DFT results

Task: estimate the r2SCAN+U result for MgMnPt₂O₆ (R3).
Answer: net magnetization 0.0 μB/atom